Within PBEsol ΔSCF on r2SCAN+rVV10 geometries, a surface Al atom (bonded to 4 O, and to C of the adsorbate; 1.5 Å below the adsorbate-free surface's top heavy atom) beside reacted InMe3 (split into C2H6In (on O) and CH3 (on Al)) on amorphous Al<sub>2</sub>O<sub>3</sub> with 7.2 OH groups/nm² (coverage 0.90 × 10¹⁴ cm⁻²) (remark: its lab check passed, but had no case like this; one small patch, and a learned potential made the glass; the surface is metastable, as it has a lower form; other products may be lower) is found to have a core-level Al 2p3/2 binding-energy shift (relative to the substrate's own line) of -0.13 eV.